{"formula": "P substituting for Ni at the Σ3 (111)[1-10] symmetric tilt grain boundary in CsCl-type NiAl", "case": "one solute atom per 0.57 nm²", "xc": "DFT (r2SCAN)", "remark": "not checked against measurements", "segregation energy from a substitutional site in bulk NiAl (negative if bound) (most stable site) [eV]": -1.48}